{"formula": "Si: silicon with 1 C, 1 F and 1 H added, and 2 Si removed, structure 2de668", "xc": "PBEsol", "E − E_start [eV]": 0.10}